| Crystal | Case | Functional | Remark | Net s spin on the atom (in its PAW sphere) [electrons] | Net p spin on the atom (in its PAW sphere) [electrons] | Net d spin on the atom (in its PAW sphere) [electrons] |
|---|---|---|---|---|---|---|
| amorphous InGaZnO4 of low density (5.53 g/cm³) | In atom (neighbours O at 2.09, 2.10, 2.23 and 2.31 Å; nearest metal In at 3.10 Å; 1.72 Å from the defect) with the most spin in its sphere at an O vacancy holding one H (charge 0; as H on metal; the missing O was bonded to 2 In and 1 Ga; nearest metals In at 1.7 Å, In at 2.1 Å, Ga at 2.9 Å, Zn at 3.0 Å and Ga at 3.1 Å) | LAK on r²SCAN geometries | a learned potential made the glass; it may ionize in a larger cell; this form is never the stable one in HSE06 | 0.150 | 0.098 | 0.002 |